Compound  Space group  System  Functional  Remark  Formation energy [eV]
monoclinic In2Al5As6Sb  Cm, monoclinic  V_As⁰ center (site 1 of 6), 42-atom cell, from the pure elements  DFT (r2SCAN)  -  4.5
monoclinic CdHg2Zn2Te5  Cm, monoclinic  V_Te⁰ center (site 4 of 5), 30-atom cell, from the pure elements  DFT (r2SCAN)  doubtful: it includes the strain energy of another functional's geometry  1.6
tetragonal Co2AuS4  I41/amd, tetragonal  V_Au⁰ center, 28-atom cell, from the pure elements  r²SCAN+rVV10  doubtful: it includes the strain energy of another functional's geometry  1.1
rhombohedral Ti3Nb2Al2C3  R-3m, rhombohedral  Nb_Al⁰ center, 40-atom cell, from the pure elements  r²SCAN+D3(BJ)-ATM  -  1.6
Nb5In  P4/mmm  neutral In vacancy, 24-atom cell, In-rich  DFT (r2SCAN)  -  2.7
orthorhombic YGa4Al  Pmma, orthorhombic  V_Ga⁰ center (next to 4 Al, 6 Ga and 2 Y), 48-atom cell, from the pure elements  DFT (r2SCAN)  doubtful: it includes the strain energy of another functional's geometry  0.1
MgZn7O8  Cm  neutral Zn vacancy (site 5 of 7), 32-atom cell, from the pure elements  DFT-LDA  doubtful: it includes the strain energy of another functional's geometry  6.4
trigonal Fr3TeSe  P3, trigonal  V_Te⁰ center (site 2 of 2), 30-atom cell, from the pure elements  DFT (r2SCAN)  doubtful  3.3